Within DFT (LDA), ordered CsSnBr₀.₅Cl₂.₅ (space group Cm) is found to have a volume of 30.8 Å³/atom. V₅RuGe₂ (space group P4̄m2) was studied in BEEF-vdW, where its density of states within about 0.2 eV of the Fermi level equals 0.566 states/eV per atom. CdZnSi2As4 (space group I-4) (+2% biaxial strain in the (100) plane) was studied in DFT-r2SCAN, where its lowest optical phonon at the zone centre (negative if imaginary) equals 64.88 cm⁻¹. Li4BaSb2 (space group R-3m) was studied in DFT-HSE06, where its calculated band gap equals 1.00 eV. Within DFT-r2SCAN, CoInSi (space group P21/m) (+2% biaxial strain in the (010) plane) is found to have a longest distance from Si to its first shell of neighbours of 2.531 Å and a strain normal to the (010) plane of -1.885 %. ordered Sr₀.₈Ba₀.₂Te (space group I4/mmm) was studied in AM05 (remark: doubtful: it includes the strain energy of another functional's geometry), where its formation energy equals -1.70 eV/atom. LiYAuAl (space group F4̄3m) was studied in DFT-PBEsol, where its formation energy equals -0.65 eV/atom. Within DFT-r2SCAN, LiCuInAlTe4 (space group I-4) (+2% uniaxial strain along [110]) is found to have a volume of 30.3 Å³/atom. eta-AuSn₄ (space group Ccce) (+1.5% uniaxial strain along [100]) was studied in MACE-MPA-0 (machine-learned potential), where its energy relative to the unstrained cell equals 0.660 meV/atom and its uniaxial stress, positive in tension equals 0.539 GPa. TiTaAl (space group P63/mmc) was studied in rev-vdW-DF2 (remark: doubtful: it includes the strain energy of another functional's geometry), where its formation energy equals -0.30 eV/atom. NiPSe₃ (space group C2/m) (+1.2% biaxial strain in the (001) plane) was studied in r²SCAN+rVV10 (remark: not the ground state), where its volume equals 22.0 Å³/atom. Within PET-MAD-S 1.6+D3(BJ) (machine-learned potential), CH₅NO₂ (space group Pc) (at 4 GPa) is found to have a lowest optical phonon at the zone centre (negative if imaginary) of 63.69 cm⁻¹. Within DFT-HSE06, Ti₃TaIr₂ (space group Cmmm) is found to have a density of states within about 0.2 eV of the Fermi level of 0.365 states/eV per atom. Ca₄AsSbO (space group I4mm) was studied in DFT-HSE06, where its lattice constant a equals 4.597 Å, its lattice constant c equals 16.16 Å, its density equals 3.627 g/cm³, its mean distance to the nearest neighbour equals 2.623 Å, its shortest distance from Sb to its first shell of neighbours equals 3.191 Å and its longest distance from Sb to its first shell of neighbours equals 3.326 Å. SrZnAl₂O₅ (space group C2) was studied in optB88-vdW, where its volume equals 12.4 Å³/atom. Within DFT-PBEsol, Pt3Cd2 (space group C2/m) is found to have a lattice constant a of 4.994 Å, a lattice constant b of 2.873 Å, a lattice constant c of 11.48 Å, a density of 16.52 g/cm³, a mean distance to the nearest neighbour of 2.801 Å and a mean distance from Cd to its 12 nearest neighbours of 2.848 Å. Within AM05, Sb₂CrO₂Se₃ (space group I4/mmm) is found to have a density of states within about 0.2 eV of the Fermi level of 0.603 states/eV per atom, a spin polarisation near the Fermi level of 40.03 % and a largest spin moment on one atom of 3.051 μB. Within HSE06+D3(BJ), ordered GaTe₀.₂₅Se₀.₂₅S₀.₅ (space group Cm) (-1% biaxial strain in the (100) plane) is found to have a calculated smallest direct gap of 1.868 eV, an energy relative to the unstrained cell of 1.878 meV/atom and a mean in-plane stress, positive in tension of -1.284 GPa. Within PET-OMat-S (machine-learned potential), V₃W₂Al (space group P4/mmm) is found to have a volume of 14.7 Å³/atom. Within DFT-HSE06, In4GeSb2Se (space group I-42m) is found to have a volume of 32.3 Å³/atom. Within SCAN, MgLa₂TiO₆ (space group R3̄) is found to have a formation energy of -3.67 eV/atom. Co₂Si (space group Fm3̄m) (+1% biaxial strain in the (001) plane) was studied in DFT-r2SCAN, where its density of states within about 0.2 eV of the Fermi level equals 1.257 states/eV per atom, its mean Fermi velocity equals 3.013 10⁵ m/s, its spin polarisation near the Fermi level equals -61.42 %, its largest spin moment on one atom equals 0.559 μB, its energy relative to the unstrained cell equals 1.754 meV/atom and its mean in-plane stress, positive in tension equals 2.443 GPa. Ge₂BiGaSe₅ (space group Cm) was studied in DFT-r2SCAN, where its lowest optical phonon at the zone centre (negative if imaginary) equals -134.8 cm⁻¹. Within PET-MAD-S 1.6 (machine-learned potential), CuGa2AsS2 (space group I-4m2) is found to have a formation energy of -0.60 eV/atom.